| compound | space group | case | functional | remark | result |
|---|---|---|---|---|---|
| Al2InGa5As7Sb | Pm | +0.5% uniaxial strain along [001] | MACE-MPA-0 (machine-learned potential) | - | E_strain 0.182 meV atom⁻¹; stress along the uniaxial loading direction (positive for tension) 0.465 GPa |
| IrPdBaSi2 | I-4m2, No. 119 | - | PET-OMat-S (machine-learned potential) | - | wavenumber of the lowest-lying optical phonon at the Brillouin zone centre (negative if imaginary) 81.59 1/cm |
| LiKRbP | P21/m, No. 11 | - | HSE06 | - | cell volume per atom 30.1 Å³ per atom |
| C5H4N2O3Te2 | P-1, No. 2 | - | rVV10 | doubtful | c 9.564 Å |
| C8H7BrO2 | P-1 | -2% biaxial strain in the (001) plane | rVV10 | doubtful | hole effective mass (harmonic mean over directions) 2.531 m₀ |
| Li3Au4 | Immm, No. 71 | - | HSEsol | - | near-Fermi-level density of states (DOS, window half-width ≈ 0.2 eV) 0.210 states/eV per atom |
| MgSn2Cl6 | C2/m | - | HSE06 | - | electron effective mass m* 0.60 m₀ |
| In4Cr2Ca | I4/mmm, No. 139 | - | r²SCAN | not the ground state | near-Fermi-level density of states (DOS, window half-width ≈ 0.2 eV) 0.414 states/eV per atom; spin polarisation in the vicinity of the Fermi level -1.11 %; Voigt–Reuss–Hill shear modulus 25.57 GPa; E_Hill 66.05 GPa; c11 100.2 GPa; c12 40.17 GPa |
| Co5Ti | F-43m, No. 216 | +2.25% equibiaxial strain in (001), other strain components zero | MACE-MPA-0 (machine-learned potential) | - | E_strain 15.85 meV atom⁻¹; avg. in-plane stress (+ = tension) 8.828 GPa |
| Hg3Ta | P-6m2, No. 187 | using the TaAu3 cell parameters | PBEsol | - | c13 186.2 GPa; c33 351.8 GPa; c44 65.21 GPa; VRH Poisson's ratio 0.388; polycrystalline longitudinal elastic wave velocity vl 4.090 km s⁻¹; transverse elastic wave velocity in the polycrystal 1.747 km s⁻¹ |
| ordered V3Ge0.5Sn0.5 | Pm-3, No. 200 | external pressure of 6 GPa | r²SCAN | - | spectral reflectance at 589 nm 60.34 %; refractive index n (λ = 589 nm) 3.536; optical constant k at λ = 589 nm 3.885; refractive index n (λ = 193 nm) 1.778; optical constant k at λ = 193 nm 2.041 |
| LaSc3As4Se4 | Pm | +2.25% biaxial strain in the (010) plane | N12 | - | cell volume per atom 20.8 Å³ per atom |